At the HSE06 at r2SCAN's lattice level, C on O's site next to Ti on Hf's site in HfO2 [Pca21] (charge +2, at a 3-fold site of O, C1 symmetry) shows a ⟨d(C–O)⟩ over 2 O neighbors of the defect C of 1.449 angstrom.
According to DFT-r2SCAN, a carbon–silicon defect pair (C_O–Si_Hf) in ordered Hf0.5Zr0.5O2 [Pc] (C1-symmetry defect of charge +2 at a 4-fold coordinated oxygen site, polar orthorhombic structure with alternating (001) layers of hafnium and zirconium) has a ⟨d(C–O)⟩ over 2 O neighbors of the defect C of 1.471 angstrom, a ⟨d(Si–O)⟩ over 2 O neighbors of the defect Si of 1.719 angstrom and a net integrated spin magnetization of 0 μ_B.